DFT results

Crystal  Case  Method  Remark  ⁹¹Zr principal hyperfine coupling constant of smallest magnitude [MHz]  ⁹¹Zr hyperfine interaction tensor eigenvalue of second-largest magnitude [MHz]  A(⁹¹Zr) principal value (largest in magnitude) [MHz]
monoclinic ZrO₂  Cl dopant on an O site next to a F dopant on an O site, charge +1, spin 1/2, on the O site with 3 Zr at a mean 2.09 Å and the O site with 3 Zr at a mean 2.09 Å, about C1 symmetry, nucleus: Zr with 7 O at 2.05 to 2.26 Å, 3.23 Å from the atom with the most spin  HSE06 hybrid DFT  hardly checked against measurements for such a metal; much of the isotropic part may be the PAW potential's error; the isotropic part is numerically unsure by about 3 MHz; the orbital term is left out, and may be large; the isotropic part lacks core polarization  3.04  4.78  6.35